Computed values

ordered InSe0.75S0.25, gallium at the indium position (Ga_In) (site 1 of 4) in a sheet, 25% Ga
functional: PBEsol+D3(BJ)
theoretical maximum bandgap in the neighbourhood of the Fermi energy: 1.466 eV
theoretical E_gap (HOMO-LUMO): 1.466 eV